Crystal, Symmetry, Case, Method, Remark, Result, measured
HfB2, -, "(10-11)-oriented film, thickness ≈ 15 Å, Ti substituted for the outermost Hf", N12, -, N(E) within ~0.2 eV of E_F 0.200 states/eV per atom, -
monoclinic NbFeSe2, P2_1/c, "2D sheet, 2L", GAM, -, N(E) within ~0.2 eV of E_F 0.434 states/eV per atom; spin polarization near the Fermi level -15.13 %; highest spin magnetic moment among all atomic sites 2.447 μB, -
tetragonal ordered Ta0.8Nb0.2Mo, P4/mmm, "(110) slab, slab thickness = 9.0 Å", HSE06 hybrid DFT, doubtful, N(E) within ~0.2 eV of E_F 0.558 states/eV per atom, -
tetragonal Ti3MoGa2, P4/mmm, "(110) slab, slab thickness = 6.8 Å", r2SCAN+SOC, -, N(E) within ~0.2 eV of E_F 1.058 states/eV per atom, -
monoclinic Sr2Ag2In, C2/c, "(010) slab, slab thickness = 6.1 Å", HSE06 hybrid DFT, doubtful, N(E) within ~0.2 eV of E_F 0.494 states/eV per atom, -
tetragonal Au5Cu4, I4/mmm, -, r2SCAN+SOC, -, N(E) within ~0.2 eV of E_F 0.272 states/eV per atom, -
MoB-type WB, -, -, HSEsol, -, N(E) within ~0.2 eV of E_F 0.242 states/eV per atom, -
V5Cr4Zn, P4/mmm, "(101) surface, 8.6 Å film", HSE12s, -, N(E) within ~0.2 eV of E_F 0.541 states/eV per atom, -
Ag2TcI6, R-3, "sheet, 2 layers", rev-vdW-DF2, "doubtful: the average over energy may be far from the value at the Fermi level itself, and can even change the other way", N(E) within ~0.2 eV of E_F 1.014 states/eV per atom, -
orthorhombic AuCu4, Immm, -, BEEF-vdW, -, N(E) within ~0.2 eV of E_F 0.288 states/eV per atom, -
monoclinic Y3FeAg, P2_1/m, "(010) slab, slab thickness = 5.7 Å", HSE06 hybrid DFT, -, N(E) within ~0.2 eV of E_F 0.668 states/eV per atom, -
hexagonal YAlSi, P-62m, "(10-10) slab, slab thickness = 6.0 Å", r2SCAN+SOC, -, N(E) within ~0.2 eV of E_F 0.356 states/eV per atom, -
monoclinic Pd3Au4Cu, C2/m, "(010) slab, slab thickness = 10.0 Å", DFT (PBEsol), doubtful, N(E) within ~0.2 eV of E_F 0.500 states/eV per atom, -
monoclinic Ti3Ta2C4, C2/m, -, r2SCAN+SOC, -, N(E) within ~0.2 eV of E_F 0.290 states/eV per atom, -
hexagonal MgAl2B6, P6/mmm, "(10-10) slab, slab thickness = 18.2 Å", r2SCAN+D4, -, N(E) within ~0.2 eV of E_F 0.130 states/eV per atom, -
monoclinic NiCu2Al2, Cm, "(010) slab, slab thickness = 7.1 Å", optB86b-vdW, doubtful, N(E) within ~0.2 eV of E_F 0.337 states/eV per atom, -
monoclinic Ag2Zn8Ga, C2/m, "(100) slab, slab thickness = 6.7 Å", r2SCAN+D3(BJ)-ATM, -, N(E) within ~0.2 eV of E_F 0.255 states/eV per atom, -
orthorhombic WV2IrO8, Imm2, "(100) slab, slab thickness = 9.8 Å", EV93, -, N(E) within ~0.2 eV of E_F 0.193 states/eV per atom; spin polarization near the Fermi level 0.59 %; highest spin magnetic moment among all atomic sites 1.635 μB, -
CoFe, Pm-3m, -, DFT-LDA, -, N(E) within ~0.2 eV of E_F 0.886 states/eV per atom; ⟨v_F⟩ 3.054 10⁵ m/s; spin polarization near the Fermi level -71.19 %; highest spin magnetic moment among all atomic sites 2.604 μB; MAE (positive for easy axis) 0.000 meV atom⁻¹; magneto-crystalline anisotropy energy (MAE) per volume (positive values favour an easy axis) 0.000 MJ/m³, "ordered moment 2.9 μB (for Fe); Fe0.5Co0.5 (alloy): magnetic anisotropy constant -0.0068 MJ/m³ (293 K, K1; composition in %)"
trigonal ordered ZrSb0.5As0.25P0.25, P-3m1, -, r2SCAN meta-GGA, -, N(E) within ~0.2 eV of E_F 0.239 states/eV per atom, -
tetragonal FePd4, I4/m, -, optPBE-vdW, -, N(E) within ~0.2 eV of E_F 1.047 states/eV per atom; spin polarization near the Fermi level -51.34 %; highest spin magnetic moment among all atomic sites 3.192 μB, -
Co3Ni, Pm-3m, "(111) surface, 8.0 Å film", DFT-LDA, -, N(E) within ~0.2 eV of E_F 1.110 states/eV per atom; highest spin magnetic moment among all atomic sites 1.650 μB, -
rhombohedral RuCo3Cu, R3m, "(11-20) slab, slab thickness = 5.1 Å", DFT (PBEsol), -, N(E) within ~0.2 eV of E_F 1.121 states/eV per atom; spin polarization near the Fermi level -31.78 %; highest spin magnetic moment among all atomic sites 1.871 μB, -
tetragonal MgZr2As2, P4/mbm, -, HSE06 hybrid DFT, -, N(E) within ~0.2 eV of E_F 0.196 states/eV per atom, -
trigonal Hf2PdNi3Al2, P3m1, "(11-20) slab, slab thickness = 10.2 Å", r2SCAN meta-GGA, -, N(E) within ~0.2 eV of E_F 0.622 states/eV per atom, -
tetragonal RhCo8, I4/mmm, "(100) slab, slab thickness = 3.7 Å", r2SCAN meta-GGA, -, N(E) within ~0.2 eV of E_F 0.917 states/eV per atom; spin polarization near the Fermi level -68.57 %; highest spin magnetic moment among all atomic sites 2.170 μB, -
La3Pt3P2, -, "(001)-oriented film, thickness ≈ 8 Å, indices referred to the ordered cell", HSE06 hybrid DFT, -, N(E) within ~0.2 eV of E_F 0.440 states/eV per atom, -
ZrRhAg2, I4/mmm, "(100) surface, 7.6 Å film", HSE06 hybrid DFT, -, N(E) within ~0.2 eV of E_F 0.346 states/eV per atom, -
rhombohedral Nb3VTe8, R-3m, "2D sheet, 3L", rVV10, not the ground state, N(E) within ~0.2 eV of E_F 0.556 states/eV per atom; spin polarization near the Fermi level 11.31 %; highest spin magnetic moment among all atomic sites 1.721 μB, -
tetragonal SrScP, P4/nmm, "(100) slab, slab thickness = 10.4 Å", DFT (PBEsol), -, N(E) within ~0.2 eV of E_F 0.849 states/eV per atom, -
tetragonal SrRhGa, P4/nmm, "(100) slab, slab thickness = 4.4 Å", r2SCAN+SOC, doubtful, N(E) within ~0.2 eV of E_F 0.639 states/eV per atom, -
Rh4CoGa5, P4/mmm, -, r2SCAN meta-GGA, -, N(E) within ~0.2 eV of E_F 0.264 states/eV per atom; spin polarization near the Fermi level 18.74 %; highest spin magnetic moment among all atomic sites 1.126 μB, -